Calculated properties

r²SCAN predicts that an In atom (bonded to 6 O; 3.22 Å from the defect) at an O vacancy holding two H (charge +2; as one H on metal and a hydroxyl; the missing O was bonded to 1 In and 2 Ga; nearest metals Ga at 1.6 Å, In at 2.1 Å, Ga at 2.7 Å, Ga at 3.0 Å and In at 3.2 Å) in amorphous In-Ga-O with In:Ga = 1:1 (remark: such values missed their lab check, which had only other elements; a learned potential made the glass) has a ¹¹⁵In NMR quadrupolar coupling parameter C_Q of 176 MHz and an electric field gradient asymmetry parameter of 0.68.

ωB97M-V/C-PCM//B3LYP-D4 gives the hydrolytic cleavage of the Si–F bond in SiH₃-F in liquid water (in neat water with 3 additional explicit waters, associative route) (remark: this method missed its lab check) a ΔG of the reactant complex vs. separated reactants (25 °C) of 25.9 kJ mol⁻¹, a relative Gibbs energy of intermediate 1 (adduct, 25 °C, separated reactants = 0) of 17.1 kJ mol⁻¹, a Gibbs free energy change from the separated reactants to the second intermediate, an adduct, at 25 °C of 72.8 kJ mol⁻¹ and a ΔG of the product complex vs. separated reactants (25 °C) of 26.3 kJ mol⁻¹.